{"compound": "CuAu-I ordered InGaAs₂", "space_group": "P4̄m2, #115", "system": "silicon–vacancy complex (Si(Ga)–V(As)), layer-by-layer In/Ga ordering on (001) in place of the nearly random real alloy, charge q = 0, Cs-symmetric", "method": "r2SCAN", "mean bond length d_Si–As from the defect Si to its 3 nearest As atoms (64-atom host supercell, 1×1×1 k-mesh) [Å]": 2.471, "total magnetic moment (spin contribution) [Bohr magnetons]": 0}